At the rev-vdW-DF2//r²SCAN+rVV10 level, the reaction Ru(tmm)(CO)3 → Ru(tmm)(CO)2* + CO* (Ru(tmm)(CO)3 = tricarbonyl(trimethylenemethane)ruthenium) at a full inhibitor layer of pinacolborane (bound by HBpin → BC6H12O2* + ½ H2; 2.5 per nm²), less one molecule per cell, on bare ruthenium(0001) (cell footprint 1.57 nm²) (remark: not checked against measurements) shows a final-state energy with products adsorbed, relative to reactants at infinite separation of -3.63 eV. According to transition-state theory on optB88-vdW//r²SCAN+rVV10, the reaction MoO2Br2 → MoO2Br* + Br* at a full inhibitor layer of (dimethylamino)trimethylsilane (bound by SiMe3(NMe2) → SiC5H14N* + ½ H2; 2.0 per nm²), less one molecule per cell, on bare W(110) (1.48 nm² cell, gas at 10 Pa) (remark: not checked against measurements; with estimated vibrations) has a base-10 logarithm of the per-site net rate in s⁻¹ at 250 °C, assuming no competing reactions of 3.6, a base-10 logarithm of the per-site net rate in s⁻¹ at 400 °C, assuming no competing reactions of 3.0 and a base-10 logarithm of the per-site net rate in s⁻¹ at 550 °C, assuming no competing reactions of 2.6. At the RPBE//r²SCAN+rVV10 level, the reaction MoF6 → MoF5* + F* on (111)-oriented TiN terminated by a full monolayer of NH instead of the next plane of nitrogen (cell footprint 0.93 nm²) (remark: r2SCAN+rVV10 missed its lab check on barriers; a structure isn't fully relaxed) shows a ΔE_TS (vs. separated reactants) of 0.52 eV. According to r²SCAN+rVV10, bis(ethylcyclopentadienyl)manganese adsorbed on bare Cu(111) (0.88 nm² cell) (remark: crowded by its periodic images; includes a change of spin, on which the methods differ by about 1 eV) has a dipole moment change per cell upon adsorption (positive end outward = positive) of 0.82 e Å, a change in work function upon adsorption of -1.69 eV, a zero-point energy (ZPE) contribution to the adsorption energy of 0.06 eV and an entropy change on adsorption (harmonic approximation, 250 °C, 1 bar) of -247 J/(mol K). According to optB88-vdW//r²SCAN+rVV10, the reaction RuCp2 → Ru(C5H5)* + C5H5* (RuCp2 = bis(cyclopentadienyl)ruthenium) on OH-terminated disordered RuO2 layer on Ru(0001) at 3.8 OH/nm², modelling native ruthenium oxide (cell footprint 1.57 nm²) (remark: not checked against measurements; its electronic state is in doubt; one patch of a glass that a learned potential made) has a ΔE_r for forming the adsorbed products from the non-interacting reactants, with the surface annealed of -0.70 eV. At the optB88-vdW//r²SCAN+rVV10 level, the reaction N-H* + MoO2Cl2 → N-MoO2Cl* + HCl at a full inhibitor layer of aniline (bound by aniline + NH2* → C6H6N* + NH3; 3.8 per nm²), less one molecule per cell, on aminated monoclinic HfO2(001), with 3.8 bridging NH2 and 3.8 bridging OH per nm² (1.06 nm² cell) (remark: not checked against measurements; an unconfirmed saddle; the slab has a lower form) shows a ΔE_TS (vs. separated reactants) of -0.47 eV, an E_a from the adsorbed state of 0.92 eV and a shift of the transition-state energy by the inhibitor, inhibited less uninhibited surface, each at its best site of 0.10 eV. At the transition-state theory on r²SCAN+rVV10 level, (cyclopentadienyl)tris(dimethylamido)zirconium adsorbed on a full inhibitor layer of (dimethylamino)trimethylsilane (bound by SiMe3(NMe2) + H* → SiC3H9* + C2H7N; 2.8 per nm²), less one molecule per cell, on non-crystalline SiO2 with 4.1 surface OH groups per square nanometer (cell footprint 1.45 nm²) (remark: not checked against measurements; one patch of a glass that a learned potential made; the slab has a lower form; with estimated vibrations) shows an Arrhenius activation energy of molecular desorption at 250 °C of 0.63 eV, a log10(A_des / s⁻¹) for molecular desorption at 250 °C of 19.0, a log10(k_des/s⁻¹) for molecular desorption at 150 °C of 11.5 and a log10(k_des/s⁻¹) for molecular desorption at 250 °C of 13.0. At the r²SCAN+rVV10 level, tricarbonyl(trimethylenemethane)ruthenium adsorbed on (2×1) oxygen-covered Mo(110) surface (½ ML in threefold sites) (cell footprint 1.12 nm²) (remark: a lower, reacted state exists) shows a shortest distance from the molecule's C to the surface's Mo of 2.20 angstrom, a shortest distance from the molecule's O to the surface's Mo of 2.16 angstrom, a shortest distance from the molecule's Ru to the surface's Mo of 3.04 angstrom, a percentage elongation of the most stretched C-O bond of the adsorbate of 14 % and a net QTAIM (Bader) charge of the adsorbed species of -1.03 e. At the transition-state theory on rev-vdW-DF2//r²SCAN+rVV10 (no better than guessing on published processes) level, the initial uptake of tricarbonyl(2,3-dimethylbutadiene)ruthenium with no inhibitor on bare NiAl(110) versus methylated amorphous SiO2 (a model of SiOCH), with 2.8 Si-CH3 and 1.4 OH per nm² (10 Pa precursor partial pressure) (remark: this method missed its lab check on sticking probabilities; first steps on ideal surfaces, not a film's selectivity; one patch of a glass that a learned potential made; the limits are for a further step that takes 1 s or no time; the slab may have a lower form; this approach missed its lab check on selectivity; uptake on NiAl(110) may be too high; uptake on SiOCH may be too low) shows a lower bound of log10 of the NiAl(110)-to-SiOCH uptake-rate ratio at 250 °C of 11.1, a lower bound of log10 of the NiAl(110)-to-SiOCH uptake-rate ratio at 350 °C of 7.1, a log10 of the NiAl(110)/SiOCH uptake rate ratio, upper limit, at 250 °C of 15.0 and a log10 of the NiAl(110)/SiOCH uptake rate ratio, upper limit, at 350 °C of 14.0. According to transition-state theory on r²SCAN+rVV10, the reaction Hf(NMe2)4 → Hf(NMe2)3* + NMe2* (Hf(NMe2)4 = tetrakis(dimethylamido)hafnium) at a full inhibitor layer of (dimethylamino)trimethylsilane (bound by SiMe3(NMe2) + H* → SiC3H9* + C2H7N; 2.8 per nm²) on wurtzite ZnO(0001) surface hydroxylated with 5.6 OH/nm² at bridging sites (in-plane cell area 1.44 nm², pressure of the gas 10 Pa) (remark: not checked against measurements; an unconfirmed saddle; the polar slab has an unscreened field; with estimated vibrations) has an Arrhenius E_a of the reaction from the adsorbed state at 250 °C of 2.27 eV, a log10(A / s⁻¹) for the reaction from the adsorbed state at 250 °C of 7.7, a log10(k/s⁻¹) from the adsorbed state at 250 °C of -14.1 and a log10 of the forward rate per site in s⁻¹ at 250 °C, ignoring the reverse reaction of -24.9. According to r²SCAN+rVV10, tricarbonyl(trimethylenemethane)ruthenium adsorbed on a full inhibitor layer of phenol (bound by phenol → C6H5O* + H*; 1.7 per nm²), less one molecule per cell, on amorphous Si3N4 with 4.3 NH2 and 4.3 NH per nm² (1.16 nm² cell) (remark: not checked against measurements; one patch of a glass that a learned potential made; the slab has a lower form) has a molecular ΔE_ads (negative for binding) of -0.74 eV.